Simulation summary

With anisotropic Eliashberg theory in PBEsol, we obtain for Mg2TiB6 in P6/mmm a superconducting critical temperature T_c (anisotropic Migdal–Eliashberg) of 30.1 K.
With anisotropic Eliashberg theory in PBEsol, we obtain for LaRhSi in P2₁3 a superconducting critical temperature T_c (anisotropic Migdal–Eliashberg) of 0.0 K. When LaRhSi (P213) is measured, the superconducting temperature is 4.35 K (cubic).
Calculations on ZrNb2C3 in P-3m1 with anisotropic Eliashberg theory in PBEsol yield a superconducting critical temperature T_c (anisotropic Migdal–Eliashberg) of 6.4 K.
Calculations on V₅CN₄ in P6̄m2 with anisotropic Eliashberg theory in PBEsol yield a superconducting critical temperature T_c (anisotropic Migdal–Eliashberg) of 0.0 K.
Calculations on Zr₄Nb₄Ni in Cmcm with anisotropic Eliashberg theory in PBEsol (remark: relaxed again into space group Fmmm) yield a superconducting critical temperature T_c (anisotropic Migdal–Eliashberg) of 12.2 K.
Calculations on TlIn₈Pb₂ in I4/mmm with anisotropic Eliashberg theory in PBEsol yield a superconducting critical temperature T_c (anisotropic Migdal–Eliashberg) of 3.9 K.
Calculations on LiLa₂O₃ in Immm with anisotropic Eliashberg theory in PBEsol yield a superconducting critical temperature T_c (anisotropic Migdal–Eliashberg) of 1.1 K.
Calculations on Ti₄N₃ in Cmmm with anisotropic Eliashberg theory in PBEsol yield a superconducting critical temperature T_c (anisotropic Migdal–Eliashberg) of 1.0 K.
Calculations on Ti₂Nb₂V₃Zn₅ in P6̄m2 with anisotropic Eliashberg theory in PBEsol yield a superconducting critical temperature T_c (anisotropic Migdal–Eliashberg) of 0.9 K.
With anisotropic Eliashberg theory in PBEsol, we obtain for Tc₅Si₃ in I4/mcm a superconducting critical temperature T_c (anisotropic Migdal–Eliashberg) of 12.3 K.
With anisotropic Eliashberg theory in PBEsol, we obtain for BaAg3AlSi in P-6m2 a superconducting critical temperature T_c (anisotropic Migdal–Eliashberg) of 4.1 K.